| formula | system | method | remark | result |
|---|---|---|---|---|
| short-circuited TiN(111)/Pca2_1-Hf0.5Zr0.5O2(001)/TiN(111) heterostructure with each electrode terminated by its Ti plane | 8 cation planes thick, ordered alloy, rock-salt TiN strained to fit the film, abrupt single-domain model, polarization counted from cubic fluorite, with V in place of all the outermost cations and 1/2 O added for each outermost cation at its top interface, polarized toward the top interface | r2SCAN+rVV10 | the same calculation in HSE06 missed its lab check; sensitive to spin | conduction-band offset from the electrode Fermi level (P away from the interface) 1.05 eV; electron Schottky barrier height with polarization pointing toward the interface 1.91 eV; Schottky barrier for holes ΦBp (P away from the contact) 3.58 eV; EF − EV at the interface that the polarisation points towards 2.72 eV |
| Ge(111), with one H on each top Ge atom | etch step Cl2(g) → Cl (on a further Ge) + Cl (on a further Ge), with the surface's Ge-Ge and Ge-Ge parted, and Ge-H formed (the first reaction of Cl2 near the Ge-Ge back bond of (*Ge)2GeCl2; once the site has reacted with 1 HCl), 1.25 nm² cell | r2SCAN+rVV10 | - | Δμz per cell (TS − initial surface, z pointing out of the surface) -0.64 e Å; Hirshfeld charge of the reacting Ge in the TS 0.03 e; change in outward dipole moment per cell from the initial surface to the adsorbed products -0.23 e Å |